Calculated properties

HSE06 gives C26H24N2O6 (space group P-1) a computed least direct gap of 2.73 eV and a computed band gap with spin-orbit coupling of 2.70 eV.
HSE06 predicts that La2Ti3O9 (space group P-1) has a computed least direct gap of 4.25 eV and a computed band gap with spin-orbit coupling of 4.24 eV.
HSE06 gives Cu2IBr3 (space group Pm) a computed least direct gap of 1.28 eV.
HSE06 gives Na2Sc2USe6 (space group C2/m) a computed least direct gap of 2.38 eV.
r2SCAN predicts that Rb2Na2CeO4 (space group C2/m) has a computed least direct gap of 2.60 eV.
HSE06 gives NaTl2GaBr4 (space group P2/m) a computed least direct gap of 2.27 eV, a computed band gap with spin-orbit coupling of 2.05 eV and a computed least direct gap with spin-orbit coupling of 2.12 eV.
HSE06 predicts that Fe3CrSn2(PO4)6 (space group R3) has a computed least direct gap of 1.71 eV and a computed band gap with spin-orbit coupling of 1.64 eV.
HSE06 gives K2U3TaO12 (space group C2/m) a computed least direct gap of 2.91 eV.